Computed values

With HSE06-D3(BJ)//r2SCAN+rVV10, we obtain for the etch step (*CH2)(*O)2SiF + HF(g) + NH3(g) → (*CH2)(*O)SiF2 + *OH + NH3(g) (HF breaking the Si-O back bond, with NH3 as the proton's relay; CH2 in place of one of the site's O neighbours) on single-silanol-terminated (101) surface of α-cristobalite SiO₂ with a hydroxyl density of 4.9 nm⁻² (lateral cell size: 1.63 nm²) (remark: not checked against measurements; a proton is already shared or passed in the adsorbed state) an energy of co-adsorption of both molecules prior to reaction (exothermic negative) of -1.76 eV.